DFT results

hybrid DFT (HSE06) run on MgCd4Hg3S8 (P3m1), neutral Hg-on-Cd antisite (site 4 of 4), 48-atom cell finished: calculated widest gap near the Fermi level = 1.299 eV, calculated gap between filled and empty levels = 1.299 eV